WSeTe, sheet; MACE-MPA-0 (machine-learned potential); lowest q = 0 optical phonon frequency ν_opt (minus sign if imaginary) 132.3 cm^-1
HfS2, sheet, +1.5% uniaxial strain in its plane, at right angles to a shortest lattice vector; GGA-PBE; lowest q = 0 optical phonon frequency ν_opt (minus sign if imaginary) 139.6 cm^-1
TaCrCN [Pmm2, no. 25]; SevenNet-0 (machine-learned potential); lowest q = 0 optical phonon frequency ν_opt (minus sign if imaginary) 52.80 cm^-1
chalcopyrite CdSiAs2 [I-42d], +4.5% biaxial strain in the (001) plane, other dimensions held; GGA-PBE; lowest q = 0 optical phonon frequency ν_opt (minus sign if imaginary) 48.97 cm^-1
Al2CS [R3m, no. 160], +1% [1-100] uniaxial strain, lateral dimensions fixed; PET-OMAD-S (machine-learned potential); lowest q = 0 optical phonon frequency ν_opt (minus sign if imaginary) 146.2 cm^-1
AuAgPb2 [Fm-3m]; GGA-PBEsol; lowest q = 0 optical phonon frequency ν_opt (minus sign if imaginary) 52.53 cm^-1
TaAlN [P4/nmm, no. 129]; GGA-PBEsol; lowest q = 0 optical phonon frequency ν_opt (minus sign if imaginary) 91.92 cm^-1
ReMoO6 [P6/mmm]; PET-OMAD-S (machine-learned potential); lowest q = 0 optical phonon frequency ν_opt (minus sign if imaginary) -107.8 cm^-1
1H-CaAlSi, (0001) plane strained biaxially by +0.5%; MACE-MPA-0 (machine-learned potential); lowest q = 0 optical phonon frequency ν_opt (minus sign if imaginary) 86.52 cm^-1
Rh5Ni3 [Cmm2]; PET-OMat-S (machine-learned potential); lowest q = 0 optical phonon frequency ν_opt (minus sign if imaginary) 116.3 cm^-1
CdMnSe2 [P3m1, no. 156]; GGA-PBE (remark: not the ground state); lowest q = 0 optical phonon frequency ν_opt (minus sign if imaginary) 42.80 cm^-1
InTiAs2 [P3m1]; PET-OMat-S (machine-learned potential); lowest q = 0 optical phonon frequency ν_opt (minus sign if imaginary) 35.07 cm^-1
Fe4CoNi3 [I4/mmm]; MEAM (force field); lowest q = 0 optical phonon frequency ν_opt (minus sign if imaginary) -67.11 cm^-1
In3GaS4 [Pm, no. 6]; PBE+D3(BJ); lowest q = 0 optical phonon frequency ν_opt (minus sign if imaginary) 49.57 cm^-1
CsReS4 [I41/amd, no. 141]; GGA-PBEsol; lowest q = 0 optical phonon frequency ν_opt (minus sign if imaginary) -39.57 cm^-1
Ba2BiTaS6 [Fm-3m, no. 225]; MACE-MPA-0 (machine-learned potential); lowest q = 0 optical phonon frequency ν_opt (minus sign if imaginary) -108.3 cm^-1
Na2Au2TeSe [P4mm, no. 99]; r²SCAN; lowest q = 0 optical phonon frequency ν_opt (minus sign if imaginary) -77.39 cm^-1
CsSnF3 [Pm-3m]; SevenNet-l3i5 (machine-learned potential); lowest q = 0 optical phonon frequency ν_opt (minus sign if imaginary) -142.4 cm^-1
NaSb3O9 [P6/mmm, no. 191]; PET-OMAD-S (machine-learned potential); lowest q = 0 optical phonon frequency ν_opt (minus sign if imaginary) 74.58 cm^-1
CuSe [P4/nmm], -1.5% uniaxial strain along [100]; PBE+D3(BJ); lowest q = 0 optical phonon frequency ν_opt (minus sign if imaginary) 113.7 cm^-1
Ti3W9Al4 [C2]; EAM (force field); lowest q = 0 optical phonon frequency ν_opt (minus sign if imaginary) 69.62 cm^-1
Tl3ClBr2 [P-6m2, no. 187], (0001) plane strained biaxially by +1.2%; PET-MAD-S 1.6 (machine-learned potential); lowest q = 0 optical phonon frequency ν_opt (minus sign if imaginary) 23.16 cm^-1
PdNiSn8 [C222]; GGA-PBE; lowest q = 0 optical phonon frequency ν_opt (minus sign if imaginary) 43.35 cm^-1
Au2NiAg [F-43m]; GGA-PBEsol; lowest q = 0 optical phonon frequency ν_opt (minus sign if imaginary) 124.7 cm^-1
PbZrO3 [Amm2, no. 38], under uniaxial strain of -1.5% in the [010] direction; PET-OMat-S (machine-learned potential); lowest q = 0 optical phonon frequency ν_opt (minus sign if imaginary) -68.11 cm^-1
half-Heusler ThPtSn; SevenNet-l3i5 (machine-learned potential); lowest q = 0 optical phonon frequency ν_opt (minus sign if imaginary) 96.09 cm^-1
Na3VO4 [I-42m, no. 121], (001) plane strained biaxially by +1.6%; GGA-PBEsol; lowest q = 0 optical phonon frequency ν_opt (minus sign if imaginary) 136.6 cm^-1; direction-averaged optical dielectric constant 2.676; long-wavelength refractive index n_∞ averaged over polarisation directions 1.636; birefringence (n_e − n_o) -0.007
Si3H [P-3m1, no. 164], (0001) plane strained biaxially by -1%; DFT-LDA; lowest q = 0 optical phonon frequency ν_opt (minus sign if imaginary) 77.45 cm^-1
α-LiAlO2 [R-3m, no. 166]; PBE+D3(BJ); lowest q = 0 optical phonon frequency ν_opt (minus sign if imaginary) 276.3 cm^-1
Zr4Nb2CN5 [Pm, no. 6]; SevenNet-l3i5 (machine-learned potential); lowest q = 0 optical phonon frequency ν_opt (minus sign if imaginary) 100.9 cm^-1
FeZnTe2 [R3m, no. 160]; MACE-MPA-0 (machine-learned potential) (remark: not the ground state); lowest q = 0 optical phonon frequency ν_opt (minus sign if imaginary) 48.82 cm^-1
RuPt [P4/mmm]; r²SCAN; lowest q = 0 optical phonon frequency ν_opt (minus sign if imaginary) 157.1 cm^-1